compound	case	functional	remark	result
non-crystalline InGaZnO4	O atom (bonded to 1 In, 1 Ga and 2 Zn at 1.92 to 2.13 Å), pristine, quenched model 7	LAK on r2SCAN geometries	such values missed their lab check; a learned potential made the glass	electric quadrupole coupling constant C_Q of the O-17 nucleus 1.77 MHz
amorphous In-Ga-Zn oxide (In:Ga:Zn = 3:1:2)	O atom (bonded to 2 In and 2 Zn; 3.57 Å from the defect) at interstitial H (charge -1; as H on metal; nearest metals Ga at 1.6 Å, Zn at 2.1 Å, In at 3.1 Å, Zn at 3.2 Å and In at 3.3 Å)	r2SCAN meta-GGA	such values missed their lab check; a learned potential made the glass; usually not the lowest form at this charge; includes a lasting rearrangement of the glass	electric quadrupole coupling constant C_Q of the O-17 nucleus 2.64 MHz; asymmetry parameter of the nuclear quadrupole interaction 0.83
amorphous In-Ga-Zn oxide (In:Ga:Zn = 2:1:2)	O atom (bonded to 1 Ga and 3 Zn; 3.45 Å from the defect) at interstitial H (charge -1; as a hydroxyl; nearest metals Ga at 2.4 Å, Zn at 2.4 Å, Zn at 2.6 Å, Zn at 2.7 Å and Zn at 2.9 Å)	LAK on r2SCAN geometries	such values missed their lab check; a learned potential made the glass; metals trap two of the electrons, and in HSE06 such forms are almost never as stable as charge +1; includes a lasting rearrangement of the glass	electric quadrupole coupling constant C_Q of the O-17 nucleus -2.80 MHz